Calculated properties

With PBEsol on HSE06 geometries, we obtain for the complex formed by interstitial hydrogen and substitutional tin in c-Si (charge 0, spin 1/2, about C3v symmetry, nucleus: Sn with 4 Si at 2.55 to 2.83 Å, part of the defect and with the most spin) (remark: this charge is never the stable one; sensitive to the k-mesh) a Voronoi atomic spin population ρ of 0.169 electrons.
Calculations on manganese at the silicon position in 4H-CSi (P6₃mc, hexagonal) (4H polytype, charge 0, spin 3/2, on the hexagonal site of Si, about C3v symmetry, nucleus: Si with 4 C at 1.85 to 1.89 Å, 3.09 Å from the atom with the most spin, mean of 3 alike) with HSE06 (remark: may be spin-contaminated) yield a Voronoi atomic spin population ρ of 0.012 electrons, a l = 0 projected spin population in the atom's PAW sphere of 0.001 electrons, a spin-up minus spin-down p occupation in the atom's PAW sphere of 0.002 electrons and an atomic d spin population ρ_d (PAW sphere) of 0.003 electrons.